DFT results

## monoclinic Sc6P2SeS3 (space group C2/m)
r2SCAN results
shortest Sc–S distance: 2.56 Å
shortest Sc–P distance: 2.58 Å
shortest Sc–Se distance: 2.74 Å

## triclinic La4Mn3TiO12 (space group P-1)
r2SCAN+U results
average volume per atom: 13 Å3/atom